Computed values

With RPBE, we obtain for a near-interface Ga-O bond (regular, non-defective) in the HfO₂/GaN(0001) stack (0.0 Å into the GaN from interface 1, the Ga face, (0001), of GaN against HfO2, total charge 0, reaction: among the atoms of Ga-O + H2, a step that breaks O-Hf, O-Hf, Hf-O, Hf-O, Hf-H, Hf-O, O-Hf and H-H and forms O-H, O-Hf, Hf-O, O-Hf, Hf-O, Hf-O, Hf-H and Hf-O) (remark: one path at one site in one model; may include a change elsewhere in the stack; not checked against measurements) an energy change of the reaction (products minus reactants) of -0.02 eV.